{"compound": "antipolar orthorhombic (Pbca) ZrO2 with Ti on 6.25% of the cation sites", "system": "stress-free, one quasi-random Zr30Ti2O64 cell", "method": "r2SCAN+rVV10", "volume per cation site [Å³]": 33.28}
{"compound": "isolated neutral Ir–Pb atom pair", "system": "lowest of the calculated electronic states", "method": "scalar-relativistic r2SCAN", "highest occupied orbital energy (0.45 Å apart) [eV]": -3.95, "highest occupied orbital energy (0.5 Å apart) [eV]": -4.12, "highest occupied orbital energy (0.6 Å apart) [eV]": -1.51, "highest occupied orbital energy (0.7 Å apart) [eV]": -2.20, "highest occupied orbital energy (0.8 Å apart) [eV]": -2.79, "highest occupied orbital energy (0.9 Å apart) [eV]": -3.77}
{"compound": "β-Si₃N₄(0001) with a mixed termination of 6.0 NH₂ nm⁻² and 6.0 NH nm⁻²", "system": "etch step (*N)2(*NH)Si(OCH3) + HF(g) + H2O(g) → (*N)2(*NH)SiF + CH3OH(g) + H2O(g) (HF replacing OCH3, with H2O as the proton's relay), lateral cell size: 1.50 nm²", "method": "transition-state theory on HSE06-D3(BJ)//r2SCAN+rVV10", "remark": "r2SCAN+rVV10 missed its lab check on barriers; a lower path may exist", "log10 of the rate constant of crossing the barrier in s⁻¹ (from the adsorbed state, 25 °C)": -20.0, "log10 of the rate constant of crossing the barrier in s⁻¹ (from the adsorbed state, 250 °C)": -6.4, "log10 of the rate constant of crossing the barrier in s⁻¹ (from the adsorbed state, 600 °C)": 0.8}
{"compound": "GeAsSe", "space_group": "Pnna", "system": "N on Se's site", "method": "DD-RSH-CAM", "remark": "this method missed its lab check on levels", "emission width at 300 K (electron capture at charge 0) [eV]": 0.37}
{"compound": "hexagonal GaN", "system": "Mn_{Ga} defect, μ_tot(q = +1) = 3 μB, μ_tot(q = 0) = 4 μB", "method": "HISS", "remark": "such values missed their lab check", "emission width at 0 K (electron capture at charge +1) [eV]": 0.53}
{"compound": "monoclinic ZrO₂", "system": "Li_{Zr} defect, μ_tot(q = 0) = 1 μB, μ_tot(q = -1) = 0 μB", "method": "HISS", "remark": "such values missed their lab check", "emission width at 0 K (electron capture at charge 0) [eV]": 0.64}
{"compound": "amorphous SiO2 with 4.1 OH per nm²", "system": "SnCl4 adsorbed, 1.45 nm² cell", "method": "transition-state theory on r2SCAN+rVV10", "remark": "not checked against measurements; one patch of a glass that a learned potential made; the slab has a lower form", "Arrhenius activation energy of molecular desorption (250 °C) [eV]": 0.59, "log10 of the prefactor of molecular desorption in s⁻¹ (250 °C)": 16.2, "log10 of the rate constant of molecular desorption in s⁻¹ (150 °C)": 9.2, "log10 of the rate constant of molecular desorption in s⁻¹ (250 °C)": 10.5, "log10 of the rate constant of molecular desorption in s⁻¹ (350 °C)": 11.4, "log10 of the rate constant of molecular desorption in s⁻¹ (450 °C)": 12.1}
{"compound": "amorphous Al2O3 with 7.2 OH per nm²", "system": "trimethylgallium adsorbed on a full inhibitor layer of (dimethylamino)trimethylsilane (bound by SiMe3(NMe2) + H* → SiC3H9* + C2H7N; 2.7 per nm²), 1.11 nm² cell", "method": "optB88-vdW//r2SCAN+rVV10", "remark": "not checked against measurements; one patch of a glass that a learned potential made; the slab has a lower form", "molecular adsorption energy (negative if bound) [eV]": -0.76}
{"compound": "rutile TiO2 with 4 La for Ti and 2 O vacancies in 8 formula units", "system": "lowest arrangement found, stress-free, space group Cc", "method": "r2SCAN+rVV10", "remark": "not checked against measurements; the rutile cell is probably only metastable; the rutile cell is partly reconstructed", "calculated band gap [eV]": 3.35}
{"compound": "ZnTe", "space_group": "F-43m", "system": "interstitial Cr, in the growth that favours it most, with chemical potentials relative to the elements of 0 eV for Cr", "method": "r2SCAN+rVV10 with HSE06 band edges", "remark": "a lower state may be missing; not checked against measurements", "formation energy with Fermi level at valence band top (charge +2) [eV]": 0.40, "formation energy with Fermi level at valence band top (charge +1) [eV]": 0.62, "formation energy with Fermi level at valence band top (charge -1) [eV]": 5.26, "formation energy with Fermi level at valence band top (charge -2) [eV]": 7.50, "formation energy with Fermi level in mid gap [eV]": 1.79}
{"compound": "single ruthenium adatom at the Ti-substituted A step (square microfacet) of Ru(0001), Ti in every third edge site", "method": "DFT-PBEsol", "remark": "the same calculation in r2SCAN+rVV10 missed its lab check on metal adatoms; the adatom is metastable, as it's lower once it enters or rearranges the surface; the added element's arrangement is assumed", "adsorption energy at the step's foot, from the free atom (negative if bound) [eV]": -7.458}
{"compound": "TiN(111) fully covered by NH groups sitting where the next N atoms would be", "system": "reaction N-H* + Ru(EtCp)2 → N-Ru(EtCp)* + EtCpH (Ru(EtCp)2 = bis(ethylcyclopentadienyl)ruthenium), 0.93 nm² periodic slab model", "method": "rev-vdW-DF2//r2SCAN+rVV10", "remark": "r2SCAN+rVV10 missed its lab check on barriers; a structure isn't fully relaxed; crowded by its periodic images; the path was followed in a higher electronic state", "activation barrier (from the adsorbed state) [eV]": 3.13, "transition-state energy (relative to the separated reactants) [eV]": 2.25}
{"compound": "amorphous TiSi2O6", "system": "one H2 molecule, at one cell's bottleneck, in a ring of 3 Ti, 4 Si and 7 O atoms, centred 2.05 Å from the nearest atom of the undisturbed glass, closest contact H to O 2.15 Å", "method": "PBE0-D3(BJ) on r2SCAN+rVV10 geometries", "remark": "not checked against measurements; a learned potential made the glass", "barrier to permeation (highest point of the easiest path through the glass, relative to the free gas) [eV]": 0.32, "barrier to diffusion (highest point of the easiest path through the glass, relative to the lowest site) [eV]": 0.49}
{"compound": "gaseous W(NtBu)⁻", "system": "quartet, anion of: (tert-butylimido)tungsten", "method": "B2GP-PLYP-D3(BJ)//ωB97X-D3(BJ)", "remark": "the doublet is spin-contaminated, so the true gap may differ much", "electronic energy of the doublet relative to the quartet [eV]": 0.18}
{"compound": "the gas-phase dissociative electron attachment e⁻ + GeF2(NH2) → GeF(NH2)⁻ + F", "method": "PBE0-D3(BJ)//ωB97X-D3(BJ)", "remark": "not checked against measurements", "thermochemical threshold energy at 0 K [eV]": 2.94}
{"compound": "a-InGaZnO (In:Ga:Zn = 1:2:1)", "system": "O atom (bonded to 3 In and 1 Ga; 3.67 Å from the defect) at interstitial H (charge +1; as a hydroxyl; nearest metals In at 2.7 Å, Ga at 2.9 Å, In at 2.9 Å, Ga at 3.2 Å and Ga at 3.3 Å)", "method": "HSE06 on r2SCAN geometries", "remark": "such values missed their lab check; a learned potential made the glass; includes a lasting rearrangement of the glass; the sign means little, as η is near 1", "quadrupole coupling C_Q of ¹⁷O [MHz]": 4.33}
{"compound": "isolated neutral F–Y atom pair", "system": "lowest potential curve found, separated-atom asymptote set to zero", "method": "scalar-relativistic ωB97M-V", "remark": "not checked against measurements", "interaction energy (1 Å apart) [eV]": 47.70, "interaction energy (1.1 Å apart) [eV]": 27.53, "interaction energy (1.2 Å apart) [eV]": 14.82, "interaction energy (1.3 Å apart) [eV]": 6.482, "interaction energy (1.4 Å apart) [eV]": 0.969, "interaction energy (1.5 Å apart) [eV]": -2.603}
{"compound": "gaseous Mo(cod)(CO)3⁻", "system": "doublet, anion of: tricarbonyl(1,5-cyclooctadiene)molybdenum", "method": "ωB97X-D3(BJ)", "shortest Mo-C distance (center to ligand) [Å]": 1.943, "longest Mo-C distance (center to ligand) [Å]": 2.336, "smallest C-Mo-C angle [degrees]": 90, "largest C-Mo-C angle [degrees]": 94, "smallest C-Mo-cod angle [degrees]": 99, "largest C-Mo-cod angle [degrees]": 134}
{"compound": "monoclinic (P21/c) ZrO2 with La on 12.5% of the cation sites and Ta on 12.5% of the cation sites", "system": "stress-free, one quasi-random Zr24La4Ta4O64 cell", "method": "r2SCAN+rVV10", "remark": "not checked against measurements", "mean optical permittivity": 4.98}
{"compound": "H in place of one Ni atom 0.3 Å below the Ni/Si-terminated NiSi(111) surface", "system": "axes b < a < c, H sits at the side of the vacancy, whose formation is included", "method": "rev-vdW-DF2", "remark": "this method missed its lab check on pure metals", "substitution energy (H taken from gaseous ½ H2, Ni returned to ferromagnetic solid Ni) [eV]": 0.95, "segregation energy (from the like site 4.0 Å deep, negative if this site is favored) [eV]": -1.43}
{"compound": "electron-impact cracking of AsFBr₂ gas to AsBr₂⁺ + F + 2e⁻", "method": "ωB97M-V//ωB97X-D3(BJ)", "remark": "not checked against measurements", "thermochemical threshold energy at 0 K [eV]": 12.83}
{"compound": "Ti-doped tetragonal HfO₂ (P42/nmc) with 6.25% of the cation sites substituted", "system": "-1% biaxial strain relative to the polar phase's (001) plane, lowest-energy orientation for this phase, one Hf₃₀Ti₂O₆₄ SQS cell", "method": "HSE06 on r2SCAN+rVV10 geometries", "remark": "not checked against measurements; the tetragonal cell is distorted, and is tetragonal only on average", "highest filled level relative to the polar Pca21 film's (aligned at the anions) [eV]": -0.13, "lowest empty level relative to the polar Pca21 film's (aligned at the anions) [eV]": 0.18}
{"compound": "solution-phase reaction NH₃ + SiF(NH₂)₂(NHSiH₃) → SiH₃(NH₂) + SiF(NH₂)₃ (solvent: water)", "system": "un-ionized molecules at 1 M in pure water, without explicit solvation", "method": "ωB97M-V/C-PCM//B3LYP-D4", "remark": "checked against only a few measurements", "Gibbs energy of reaction at 25 °C [kJ/mol]": 8.5}
{"compound": "Cl_i in a-In-Ga-Zn-O (In:Ga:Zn = 1:4:1)", "system": "charge -1, as a chloride ion, with Cl bonded to Ga at 2.30 Å, In at 2.55 Å", "method": "DFT-r2SCAN", "remark": "a learned potential made the glass", "highest harmonic wavenumber of the defect's atoms, with the host held [cm-1]": 289, "Bader charge of that Cl [e]": -0.62}
{"compound": "non-crystalline InGaZnO₄ formed by cooling at 270 kelvin per picosecond", "system": "In atom (bonded to 6 O; 3.53 Å from the defect) at an O vacancy holding one H (charge +1; as H on metal; the missing O was bonded to 1 In, 1 Ga and 2 Zn; nearest metals Ga at 1.9 Å, Zn at 2.4 Å, Zn at 2.5 Å, In at 2.8 Å and Ga at 3.3 Å)", "method": "DFT-r2SCAN", "remark": "not checked against measurements; a learned potential made the glass; without the cell's charged background, about 0.2 eV higher per unit of positive charge; with the core hole its sign may differ", "initial-state In 1s binding-energy shift (relative to its element's mean in the defect-free film) [eV]": -0.45, "initial-state In 1s binding-energy shift (relative to the same atom without the defect) [eV]": 0.03}
{"compound": "α-Ge", "system": "C_{Ge} defect, at the experimental lattice parameter, q = 0, point group Td", "method": "DFT-r2SCAN", "mean distance from C to 4 Ge neighbours (for the defect's C, 64-site cell, one k-point) [Å]": 2.115, "net spin moment [μB]": 0}
{"compound": "SiH₂Cl₂* dissociation to SiHCl₂* + H* on the Ti₅Si₃(0001) surface exposing both Si and Ti", "method": "harmonic transition-state theory on optB88-vdW//rev-vdW-DF2", "remark": "the same calculation in rev-vdW-DF2 missed its lab check on barriers; the program warned about an electronic state; the saddle has no imaginary mode on a rigid slab; it probably has a faster way to split", "log10 of the forward rate constant in s⁻¹ (200 °C)": 8.9, "log10 of the forward rate constant in s⁻¹ (300 °C)": 9.6, "log10 of the forward rate constant in s⁻¹ (400 °C)": 10.1, "log10 of the backward rate constant in s⁻¹ (300 °C, per site at unit coverages)": -1.0}
{"compound": "cubic Al", "space_group": "Fm3̄m", "system": "(111) cleavage through a layer of substitutional Ti on Al sites, Ti coverage 3.63 atoms nm⁻² or 1 per 4 primitive 1×1 cells, no net cell charge, cleavage through a 2.30 Å interlayer gap", "method": "r2SCAN+rVV10 on r2SCAN geometries", "remark": "not checked against measurements", "relaxed work of separation (both faces together) [J/m²]": 2.40}
{"compound": "orthorhombic MoZrGe", "space_group": "Pnma", "system": "relaxed using the r2SCAN functional, b the shortest axis and c the longest", "method": "DFT-PBEsol", "product ρλ of resistivity and mean free path (constant mean free path, along a) [×10⁻¹⁶ Ω m²]": 17.5, "product ρλ of resistivity and mean free path (constant mean free path, along b) [×10⁻¹⁶ Ω m²]": 27.0, "product ρλ of resistivity and mean free path (constant mean free path, along c) [×10⁻¹⁶ Ω m²]": 20.4, "product ρλ of resistivity and mean free path (constant mean free path, from the conductivity's mean over directions) [×10⁻¹⁶ Ω m²]": 21.0}
{"compound": "Pd2Tl", "space_group": "Pnma", "system": "r2SCAN structure, axes b < a < c", "method": "PBEsol + Boltzmann transport with a constant mean free path", "remark": "the same calculation in r2SCAN missed its lab check; so anisotropic that a polycrystal's value can lie far from the mean", "ordinary weak-field Hall coefficient at 295 K (negative if electron-like) (field along a) [×10⁻¹⁰ m³/C]": 0.929, "ordinary weak-field Hall coefficient at 295 K (negative if electron-like) (field along b) [×10⁻¹⁰ m³/C]": -2.93, "ordinary weak-field Hall coefficient at 295 K (negative if electron-like) (field along c) [×10⁻¹⁰ m³/C]": 3.88, "ordinary weak-field Hall coefficient at 295 K (negative if electron-like) (averaged over directions) [×10⁻¹⁰ m³/C]": 0.627}
{"compound": "wurtzite-type GaN with zinc substituted on 12.5% and molybdenum on 4.17% of the cation sites", "system": "zero stress, one Ga₄₀Zn₆Mo₂N₄₈ SQS supercell, best unconstrained minimum-energy path found for switching 48 f.u.", "method": "DFT-r2SCAN", "remark": "not checked against measurements", "switching barrier [meV per formula unit]": 96.5}
{"compound": "gaseous InMe3(NCMe)⁺", "system": "doublet, cation of: (acetonitrile)trimethylindium", "method": "ωB97X-D3(BJ)", "largest C-In-N angle [degrees]": 99}